| crystal | space group | system | functional | density of states N(E) averaged over approximately EF ± 0.2 eV [states/eV per atom] | near-EF spin polarization [%] | largest on-site spin moment [μ_B] | E_strain [meV/atom] | avg. in-plane stress (+ = tension) [GPa] |
|---|---|---|---|---|---|---|---|---|
| Mo1 S4 V1 | No. 187 | -2.4% (0001) biaxial strain, out-of-plane dimension fixed | PBE+D3(BJ) | 0.366 | -20.72 | 0.467 | 16.42 | -6.709 |